{"compound": "MnWB4", "space_group": "Immm", "method": "optB88-vdW", "remark": "doubtful: it includes the strain energy of another functional's geometry", "formation energy referenced to the P6/mmm phases of MnB2 and WB2 [meV/atom]": -5.336}
{"compound": "MnW3B8", "space_group": "Fmmm", "method": "HISS", "remark": "not the ground state; doubtful: the cell and its end members may not have kept one structure", "formation energy referenced to the P6/mmm phases of MnB2 and WB2 [meV/atom]": -84.18}